At the r2SCAN meta-GGA level, K$_{2}$C$_{2}$O$_{5}$ [Imm2] shows a heat of formation of -1.7 eV/atom.
According to r²SCAN+rVV10, LaSBr [P2$_{1}$/c] has a heat of formation of -2.4 eV/atom.